First-principles data

Compound	Space group	System	Functional	Band-theory unscreened Drude plasma frequency [eV]	Plasma edge from the band structure [eV]	Real part of the dielectric function at 1064 nm from the band structure	Im ε(λ = 1064 nm) from the electronic bands
cubic SrNbO3	-	wavelength: 1064	PBEsol bands without spin	4.81	2.15	-12.9	1.6
cubic SrVO3	Pm-3m, cubic	wavelength: 1064, mass: 1.57	PBEsol bands without spin	3.36	1.36	-2.5	0.70